Relaxed structures from a DFT study of the reaction SiH3Cl* → SiH2Cl* + H* on Si-terminated NbSi2(10-12) precovered with 16.3 F per nm²

They can include metastable forms and reference structures, such as a clean host or a free molecule. Learned potentials proposed many of the starting structures, and made any amorphous part.

A slab (F25Nb27Si60), relaxed in rev-vdW-DF2 with the first 45 atoms held:
112
Lattice="14.3393 0 0 -4.658 10.7008 0 0 0 25" pbc="T T F"
Si 10.837 1.617 6
Si 6.56 2.243 6.037
Si -0.275 5.184 6
Si 9.787 5.81 6.037
Si 2.952 8.751 6
Si -1.325 9.377 6.037
Si 13.782 0.504 6.487
Si 2.67 4.071 6.487
Si 5.897 7.638 6.487
Nb 8.364 0.541 6.881
Si 4.105 1.081 6.863
Nb 11.592 4.108 6.881
Si 7.332 4.648 6.863
Nb 0.479 7.674 6.881
Si 10.559 8.215 6.863
Nb 0.284 2.986 7.313
Nb 3.511 6.553 7.313
Nb 6.738 10.12 7.313
Nb 1.702 0.082 7.744
Nb 4.929 3.648 7.744
Nb 8.156 7.215 7.744
Si 9.119 3.031 7.763
Si -1.993 6.598 7.763
Si 1.234 10.165 7.763
Si 12.238 1.901 8.138
Si 1.126 5.468 8.138
Si 4.353 9.035 8.138
Si 6.803 2.023 8.588
Si 2.526 2.649 8.626
Si 10.03 5.59 8.588
Si 5.753 6.216 8.626
Si -1.082 9.157 8.588
Si 8.981 9.783 8.626
Si 9.748 0.911 9.076
Si -1.364 4.478 9.076
Si 1.863 8.045 9.076
Nb 4.331 0.947 9.47
Si 0.071 1.487 9.451
Nb 7.558 4.514 9.47
Si 3.298 5.054 9.451
Nb 10.785 8.081 9.47
Si 6.525 8.621 9.451
Nb 10.589 3.393 9.901
Nb -0.523 6.96 9.901
Nb 2.704 10.526 9.901
Nb 11.974 0.487 10.318
Nb 0.883 4.053 10.321
Si 8.333 7.009 10.326
Nb 4.101 7.608 10.297
Si 5.112 3.391 10.363
Si -2.777 10.572 10.428
Si 11.423 5.853 10.701
Si 8.202 2.302 10.769
Si 0.309 9.413 10.766
Si 12.873 3.092 11.178
Si 6.014 6.009 11.204
Si 1.718 6.619 11.155
Si 9.221 9.633 11.22
Si 4.924 10.157 11.215
Si 2.771 2.397 11.262
Si 8.928 4.946 11.606
Si 5.783 1.315 11.703
Si -2.113 8.424 11.662
Nb 3.576 4.934 11.966
Nb 6.795 8.49 11.955
Nb 0.246 1.359 12.092
Si 10.311 1.933 12.11
Si -0.838 5.508 12.077
Si 2.424 9.124 12.101
Nb 9.886 7.385 12.356
Nb 3.51 0.195 12.542
Nb 6.73 3.824 12.472
Si 3.93 7.411 12.835
Si 12.195 0.113 12.908
Nb 8.003 0.796 12.933
Si 1.212 4.4 12.856
Nb 11.159 4.481 12.92
Nb 0.107 7.869 12.929
Si 12.445 2.373 13.457
F 4.609 3.774 13.556
F 7.75 7.333 13.617
F 5.296 8.022 13.631
F 0.774 3.022 13.718
Si 2.094 6.348 13.912
F 10.525 6.264 13.963
F 10.373 8.823 14.056
Si 3.993 2.173 14.193
Si 7.141 5.773 14.242
Si -2.935 10.168 14.303
F 0.455 0.56 14.367
F 6.622 0.049 14.616
F 4.813 10.218 14.638
Si 0.336 10.29 14.644
Si 8.131 3.276 14.658
F 9.716 3.805 14.684
F -1.195 6.953 14.697
F 8.53 1.669 14.892
Si -1.618 5.33 14.916
F 0.697 8.671 14.949
Si 6.387 10.529 14.931
F 5.8 6.082 15.064
F 5.308 2.206 15.154
F 2.89 2.829 15.152
F -0.21 4.752 15.439
F 8.26 5.875 15.394
F 2.442 6.13 15.472
F 6.935 9.256 15.706
F -2.68 9.905 15.859
F 11.064 1.024 15.98
F 7.592 3.509 16.143
F 11.829 5.418 16.235
F -0.056 10.637 16.154
